Crystal  Symmetry  Case  Functional  Remark  Result
a rearranged form of amorphous InGaZnO4 with OH, after replacing 6.9 OH per nm² by Cl  -  1.16 nm² cell  r2SCAN+rVV10  a rebuilt layer, which a real surface needn't reach; from a provisional projection; one patch of a glass that a learned potential made  back-bond strength as mean ICOHP before modification, In–O bonds that stay intact at surface In bonding to 3 added Cl -3.19 eV; mean ICOHP of the intact In–O back bonds after modification, for surface In bonded to 3 added Cl -3.19 eV
YCu2Sn2  P4/nmm  r2SCAN structure  LAK + Boltzmann transport with a constant mean free path  the same calculation in r2SCAN missed its lab check  ordinary R_H (B ∥ a, B → 0, 295 K) 2.88 ×10⁻¹⁰ m³/C; low-field ordinary Hall coefficient R_H at 295 K for B ∥ c 2.74 ×10⁻¹⁰ m³/C; ordinary R_H at 295 K (low-field limit, directional average, negative if electron-like) 2.84 ×10⁻¹⁰ m³/C
gas-phase reaction Ti(NMe2)4(CO) → Ti(NMe2)4 + CO  -  -  PBE0-D3(BJ)  not checked against measurements; a ligand is only loosely held  ΔH_diss(298 K) of the bond 10.8 kJ mol⁻¹; entropy of reaction at 298 K and 1 bar 127 J/(mol K)
gaseous AlH  -  name: aluminium monohydride  PBE0-D3(BJ)//ωB97X-D3(BJ)  not checked against measurements  electron affinity (vertical) 0.30 eV
Ga-Zn-O in the amorphous phase (Ga:Zn at. ratio 1:2)  -  Zn atom (bonded to 4 O at 1.93 to 2.19 Å), defect-free, melt-quenched sample 2  LAK on r2SCAN geometries  such values missed their lab check; a learned potential made the glass  ⁶⁷Zn NQCC (C_Q) 20.8 MHz
SiI⁺ formation from gas-phase SiHI (e⁻ + SiHI → SiI⁺ + H + 2e⁻)  -  -  B2GP-PLYP-D3(BJ)//ωB97X-D3(BJ)  not checked against measurements  E_th (thermochemical, 0 K) 10.10 eV
RuOF₂⁻ formation by electron attachment to gas-phase RuO₂F₂ with loss of a neutral oxygen atom  -  -  PBE0-D3(BJ)//ωB97X-D3(BJ)  not checked against measurements  E_th (thermochemical, 0 K) 0.92 eV
cubic RuAl  Pm3̄m  point defect V_Ru  r2SCAN + dilute-defect thermodynamics  not checked against measurements  effective defect formation energy in the stoichiometric compound at low temperature 1.52 eV
second intermediate state on the reaction path for Ga–As bond rupture by HF in water-solvated Ga(OH)₂(H₂O)-AsH₂ (cluster model for GaAs)  -  3 further explicit waters, etchant at 1 mol/L, a path on which the metal first binds the new group; at this point: with the bond whole and a new group other than water on the metal  ωB97M-V/SMD//B3LYP-D4  -  Ga-As Wiberg bond order (bond to the leaving group) 0.47; charge of the central Ga in Knizia's intrinsic atomic orbital scheme 1.25 e; charge of the departing As atom in the intrinsic atomic orbital basis 0.31 e; Wiberg index of the Ga–F bond just formed 0.55
AlN  -  point defect O_N, net charge +1 e  HSE06  -  on-site force constant of O along the softest direction 12.8 eV/Å²; middle eigenvalue of the on-site force-constant matrix of O 13.1 eV/Å²; O self-force constant along the stiffest principal axis 13.1 eV/Å²
AlF adsorbate on Rh(111)  -  -  optB88-vdW//rev-vdW-DF2  the same calculation in rev-vdW-DF2 missed its lab check  adsorption energy (negative values indicate binding) -3.13 eV; formation energy relative to Al(s), HF(g) and H₂(g) -3.28 eV
the gas-phase dissociative electron attachment e⁻ + InH(NH2) → In(NH2) + H⁻  -  -  PBE0-D3(BJ)//ωB97X-D3(BJ)  not checked against measurements  E_th (thermochemical, 0 K) 0.47 eV
SiI₂CH₃* on Si-terminated TiSi₂(021) (C49 phase, cell with a < c < b)  -  -  RPBE//rev-vdW-DF2  the same calculation in rev-vdW-DF2 missed its lab check  ΔE_f [CH₄(g)/SiH₄(g)/HI(g)/H₂(g) reference] -1.10 eV
diamond cubic Si  Fd-3m  In on Si's site, charge 0, spin 1/2, about Cs symmetry, nucleus: Si with 3 Si at 2.33 Å and 1 In at 2.60 Å, with the most spin  PBEsol on HSE06 geometries  the cell is far too small for this state  Voronoi atomic spin population ρ 0.089 electrons
a free-standing (001) film of 12 cation layers cut from tetragonal (P42/nmc) Hf0.5Zr0.5O2  -  indexed on a 3.6 × 3.6 × 5.2 Å cell, Hf and Zr in alternate planes, bare  r2SCAN+rVV10  not checked against measurements; the k-mesh can miss a band edge  average bulk-based EA of the two surfaces 3.49 eV
Si0.5Ge0.5(100)-(2×1), with one H on each dimer atom  -  reaction PH3 → PH2* + H* (opening one of the surface's Si-Ge bonds), 1.22 nm² cell  optB88-vdW//r2SCAN+rVV10  not checked against measurements; one random arrangement of the alloy  reaction energy to the adsorbed products, relative to the separated reactants -0.32 eV
wurtzite AlN with B on 8.33% of the cation sites, with the dopants filling adjacent basal planes in turn  -  stress-free, Al44B4N48 cell  r2SCAN+rVV10  -  average effective coordination number of Al 4.0; average length of bonds to Al 1.883 angstrom; average effective coordination number of B 3.6; average length of bonds to B 1.622 angstrom; average effective coordination number of N 3.7; average length of bonds to N 1.844 angstrom
the gas-phase dissociation CF2=CFCH=CH2 → CH2CHCFCF + F  -  parent molecule: 1,1,2-trifluoro-1,3-butadiene  r2SCAN-D4//ωB97X-D3(BJ)  not checked against measurements  bond cleavage energy at 0 K 5.37 eV
gaseous [ZnMe(OiPr)]2  -  -  PBE0-D3(BJ)  -  distance from the central Zn to the ligand C atom 1.932 angstrom; shortest Zn-O distance, centre to ligand 1.942 angstrom; longest Zn–O distance from central atom to ligand 1.949 angstrom; intrinsic atomic orbital partial charge on the central zinc 1.33 e; Bader partial charge on the Zn centre 1.06 e; through-space distance between the two central atoms 2.962 angstrom
ion-pair production in the gas phase (e + TaF₄Cl → TaF₃Cl⁺ + F⁻ + e)  -  -  PBE0-D3(BJ)//ωB97X-D3(BJ)  not checked against measurements  E_th (thermochemical, 0 K) 10.02 eV
one more NH adsorbate on a Mo(110) slab preloaded with 7.1 NH per nm²  -  slab area 1.12 × 10⁻¹⁴ cm² per cell  rev-vdW-DF2  the layer rearranges into a higher form than its reference, and a lower one may exist; the layer has a lower arrangement that the search missed; the search may have missed a lower arrangement of the layer  shortest N–Mo bond length between adsorbate and surface 2.08 angstrom; N-H bond length of the adsorbed species 1.03 angstrom
gaseous AlCl2(NEtMe)  -  name: dichloro(ethylmethylamido)aluminium  B2GP-PLYP-D3(BJ)//ωB97X-D3(BJ)  not checked against measurements  IP_ad 8.31 eV; adiabatic electron affinity E_ea 0.65 eV; E(neutral) − E(anion) at the anion's equilibrium geometry 1.78 eV
4H-SiC  P6₃mc  point defect In_Si, h configuration on the Si sublattice, M(q = 0) = 1 μ_B, M(q = -1) = 0 μ_B  r2SCAN  -  total mass-weighted distortion ΔQ (0/-1) 0.33 amu^½ Å; largest atom displacement on changing charge state, 0/-1 0.02 angstrom
monoclinic Hf₄CuSi₄  C2/m  relaxed using the r2SCAN functional, b the shortest axis and a the longest  r2SCAN + Boltzmann transport with a constant mean free path  not checked against measurements  transverse orbital magnetoresistance Δρ/ρ at Bλ = 100 T nm (averaged over three axes) 1.5 %; transverse orbital magnetoresistance Δρ/ρ at Bλ = 1000 T nm (averaged over three axes) 45 %; orbital Δρ_∥/ρ_0 averaged over three axes at Bℓ = 100 T·nm 0.94 %; orbital Δρ_∥/ρ_0 averaged over three axes at Bℓ = 1000 T·nm 25 %